DFT results

crystal & symmetry & theory & magnetic moment per atom [μ_B/atom] \\
\hline
Au2InGa2 & P63/mmc & DFT-r2SCAN & 0.00 \\